IrO6RhSr2 in C2/m, monoclinic by HSE06 → theoretical band gap in one spin channel 3.35 eV
Mg8B5N10I in Imma by r²SCAN → splitting of the top two valence bands 0.00 eV
LiO6Si2Ti pyroxene by r2SCAN+U → elastic stiffness constant C46 2.8 GPa
GeHf2Ni in P21/m, monoclinic by r²SCAN → unscreened Drude plasma frequency ħω_p 3.64 eV, smallest principal Drude plasma energy ħω_p 2.92 eV, energy of the lowest-lying plasmon 17.70 eV, −Re(ε)/Im(ε) at a wavelength of 633 nm 0.08, opaque-surface solar absorptance α_sol 46 %, visible transmittance T_vis at a film thickness of 10 nm 35 %
La4P2SbSe in P2/m, monoclinic by r2SCAN+rVV10 → N(E_F) with SOC 0.28 per eV per atom
Fe4PtRh in F-43m, cubic by r²SCAN → N(E_F) with SOC 0.44 per eV per atom, binding energy per atom relative to free atoms (SOC included) 4.89 eV atom⁻¹
Sc3CoAl3Sn2 in P-62m by r²SCAN → scandium 3d occupation number per atom 1.9, normalized first moment of the occupied Sc 3d projected density of states about E_F -2.09 eV, cobalt 3d occupation number per atom 8.0, normalized first moment of the occupied Co 3d projected density of states about E_F -1.90 eV, aluminum 3p occupation number per atom 2.4, normalized first moment of the occupied Al 3p projected density of states about E_F -3.70 eV
Fe2NpSi2 in I4/mmm, tetragonal by r²SCAN → elastic stiffness constant C11 182 GPa, elastic stiffness constant C12 75.5 GPa, elastic stiffness constant C13 73.6 GPa, elastic stiffness constant C33 160 GPa, elastic stiffness constant C44 73.0 GPa, elastic stiffness constant C66 89.1 GPa
Cu2F8Sr in I422, tetragonal by r2SCAN shifted to the HSE06 gap → static refractive index n(0) 1.59, ε_∞ 2.52, refractive index at 589 nm 1.62, static electronic birefringence 0.127, Δn(589 nm) 0.141, Abbe value 24
Zr3Fe5P4 in Pm by r²SCAN → formation energy per atom -0.81 eV atom⁻¹
CsCl-type InLa by r²SCAN → absorptive part of the interband relative permittivity at 3 eV 9.3, absorptive part of the interband relative permittivity at 5 eV 5.0
AlLaNPt in P4/nmm, tetragonal by r²SCAN → unscreened Drude plasma frequency ħω_p 4.49 eV, smallest principal Drude plasma energy ħω_p 4.27 eV, opaque-surface solar absorptance α_sol 56 %, visible transmittance T_vis at a film thickness of 10 nm 61 %, hyperbolic spectral bandwidth Δ(ħω) 0.00 eV, mean interband ε″ (800–2500 nm) 10
AcFeO6Sb in P-31c, trigonal by r2SCAN+U → valence-band effective DOS at room temperature 6.6e+19 cm⁻³, splitting between the top valence band and the next same-spin band 0.11 eV, energy separation between the spin-up and spin-down valence-band maxima 0.94 eV
C16H14N8S2 in P21/c, monoclinic by r2SCAN+rVV10 → V/N 10.3 A^3/atom
BaCa3Pd8 in P3m1, trigonal by r²SCAN → barium 5p occupation number per atom 5.9, normalized first moment of the occupied Ba 5p projected density of states about E_F -13.48 eV, palladium 4d occupation number per atom 9.5, normalized first moment of the occupied Pd 4d projected density of states about E_F -2.68 eV
Ag4MgSrZn2 in R-3m, rhombohedral by r²SCAN → plasma frequency 6.49 eV, √⟨v_F²⟩ 9.37 ×10⁵ m/s, figure of merit ρ_0λ 11.6 ×10⁻¹⁶ Ω m², smallest intraband plasma frequency 4.80 eV, maximum Drude plasma frequency 7.18 eV, product of resistivity and electron mean free path along the most favourable axis 9.69 ×10⁻¹⁶ Ω m²
Bi2Na3PuS6 in C2/m, monoclinic by r²SCAN → formation energy per atom -1.23 eV atom⁻¹
Ag2BiS4Sc in P2/m, monoclinic by r²SCAN → m* of holes at 16° from the c-axis 0.12 mₑ, hole mass 16° off the bc-plane normal 0.62 mₑ, effective mass of holes in the b direction 0.80 mₑ
Tl3BeF5 in I4/mcm by r2SCAN shifted to the HSE06 gap → static refractive index n(0) 1.87, ε_∞ 3.49, refractive index at 589 nm 1.92, static electronic birefringence 0.016, Δn(589 nm) 0.019, Abbe value 26
CdMgTe2 in P3m1, trigonal by r2SCAN+rVV10 → electric field gradient V_zz at Mg 0.103 ×10²¹ V/m², magnesium electric field gradient (EFG) asymmetry parameter 0.00, absolute value of eQV_zz/h at the magnesium nucleus 0.495 MHz, highest pure quadrupole resonance frequency of magnesium 0.148 MHz, electric field gradient V_zz at Cd -0.175 ×10²¹ V/m², cadmium electric field gradient (EFG) asymmetry parameter 0.00
KGaH2 in Pnma by r²SCAN → V/N 17.8 A^3/atom
CrNa2Se4V in P2/m, monoclinic by r2SCAN shifted to the HSE06 gap → static refractive index n(0) 2.99, ε_∞ 8.95, refractive index at 589 nm 2.72, static electronic birefringence 0.712, Δn(589 nm) 0.345, threshold energy for direct absorption of 1 per micrometer 1.06 eV
Au2RhZn8 in C2/m, monoclinic by r²SCAN → V/N 15.4 A^3/atom
HfTa5B4 in P4/m by r²SCAN (remark: metallic, and in good metals electrons carry most of the heat) → bulk/shear modulus ratio 1.37, compressional wave velocity 5.81 km/s, transverse speed of sound 3.53 km/s, mean sound speed 3.90 km/s, Debye characteristic temperature 497 K, minimum phonon thermal conductivity 1.3 W/(m K)